Calculated properties

Al2BPAs2 (P3m1), -0.5% biaxial strain in the (0001) plane
functional: HSE12s
calculated direct band gap: 1.126 eV

Pt2Mo-type VNi2 (Immm)
functional: r2SCAN
remark: without LO-TO splitting
highest Γ-point phonon frequency: 280 cm^-1

InAl2PBi2 (P3m1)
functional: PET-MAD-S 1.6 (machine-learned potential)
GH: 23.78 GPa
Hill-averaged Young's modulus: 61.39 GPa
C11: 78.14 GPa
C12: 31.88 GPa
C13: 30.99 GPa
C33: 97.94 GPa

zirconium germanate (Cmmm), biaxially strained by +1.6% in the (010) plane, cell otherwise fixed
functional: AM05
E_strain: 10.61 meV atom⁻¹
mean in-plane stress σ∥ (positive = tensile): 9.479 GPa

Hg2Ge2Sb3As (C2)
functional: r2SCAN
remark: without LO-TO splitting
highest Γ-point phonon frequency: 236 cm^-1

RbGaGeBr2Cl4 (C2)
functional: PBEsol
formation energy: -1.19 eV/atom

K3Ta2AsO9 (P-3m1)
functional: MACE-MPA-0 (machine-learned potential)
C44: 121.1 GPa
Poisson's ratio νH in the Hill approximation: 0.216
longitudinal wave speed cL in a polycrystal: 7.138 km s⁻¹
transverse acoustic velocity vT in polycrystalline form: 4.296 km s⁻¹
elastic Debye temperature θD: 613.7 K

TaV2C3 (P4/nmm)
functional: PET-OMat-S (machine-learned potential)
remark: without LO-TO splitting
highest Γ-point phonon frequency: 710 cm^-1

ordered Sr0.25Ca0.75O (Pm-3m)
functional: PBEsol
remark: without LO-TO splitting
highest Γ-point phonon frequency: 399 cm^-1

Cu4HgO5 (I4/m)
functional: MACE-MPA-0 (machine-learned potential)
min. optical phonon freq. at Γ (imag. as negative): -117.0 cm^-1

ordered AlAs0.25P0.75 (Pmm2)
functional: MACE-MPA-0 (machine-learned potential)
bulk modulus K: 94 GPa

Ti4GeC2S (P-6m2), at the lattice parameters of Hf4GeC2S
functional: r2SCAN
average nearest-neighbor distance ⟨dNN⟩: 2.377 angstrom
Ti-site bond length averaged over the 3 nearest neighbours: 2.230 angstrom

ordered Rb0.5K2.5P (P3m1)
functional: LDA
remark: doubtful: the gap is so narrow that the bands may be crossed or inverted
calculated energy gap: 0.08 eV

MnFe2Co3 (P4/mmm), -2.4% equibiaxial strain in (110)
functional: HISS
total magnetic moment per atom: 2.39 μ_B/atom

Zr4Si2CN (P-3m1), biaxially strained by -2.25% in the (0001) plane, cell otherwise fixed
functional: MS0
electronic density of states near the Fermi level (within about 0.2 eV): 0.318 states/eV per atom
E_strain: 19.51 meV atom⁻¹
mean in-plane stress σ∥ (positive = tensile): -8.919 GPa

PbSn4Te5 (C2/m)
functional: HSE06
calculated energy gap: 0.39 eV

MgZn3Se3Te (P3m1), biaxially strained by +1% in the (11-20) plane, cell otherwise fixed
functional: PBEsol
min. optical phonon freq. at Γ (imag. as negative): 38.17 cm^-1

ZrSH2 (R3m)
functional: HSE06
formation energy: -1.01 eV/atom

Ta2Nb2CN (P3m1)
functional: PBEsol
formation energy: -0.79 eV/atom

BeHgGe2As4 (I-42m)
functional: HSEsol
remark: doubtful
calculated energy gap: 0.24 eV

SrCaNCl (P63mc)
functional: PBEsol
bulk modulus K: 58 GPa

NaCaScF6 (P3)
functional: vdW-DF-cx
formation energy: -4.02 eV/atom

HfSnS4 (Cm)
functional: PET-OMat-S+D3(BJ) (machine-learned potential)
frequency of the highest optical mode at Γ in the computed cell: 356.9 cm^-1

HfZr3Au4Al4 (Imm2)
functional: HSE06
remark: doubtful: the cell and its end members may not have kept one structure
enthalpy of mixing ΔH_mix from the P-6m2 end members ZrAuAl and HfAuAl: -17.73 meV atom⁻¹

Fe4Al3 (I4/mmm), +1.5% uniaxial strain along [001]
functional: MEAM (force field)
min. optical phonon freq. at Γ (imag. as negative): 100.4 cm^-1

BaSiN2 (I-42d), +1.6% equibiaxial strain in (110)
functional: r2SCAN
E_strain: 3.549 meV atom⁻¹
mean in-plane stress σ∥ (positive = tensile): 2.425 GPa

ordered Al0.75In0.25As (P-43m), under 6 GPa
functional: r2SCAN
calculated direct band gap: 1.854 eV

W3Ir (Pm-3n), at the lattice parameters of Cr3Ir
functional: r2SCAN-L
electronic density of states near the Fermi level (within about 0.2 eV): 0.695 states/eV per atom

MgVSi (P4/nmm), at 4 GPa
functional: HSE12s+SOC
volume per atom: 15.4 Å³ per atom

Ga3P2As (P3m1), -3% equibiaxial strain in (0001)
functional: PBEsol
E_strain: 24.16 meV atom⁻¹
mean in-plane stress σ∥ (positive = tensile): -6.179 GPa

AlB2-type manganese diboride (P6/mmm), [0001]–[11-20] shear strain: +2.25%
functional: OFR2
total magnetic moment per atom: 0.00 μ_B/atom
observed: unstrained MnB2 (AlB2 type, P6/mmm): saturation moment per atom 0.0633 μB

LaTi2Zn (P4/mmm)
functional: AM05
formation energy: 0.10 eV/atom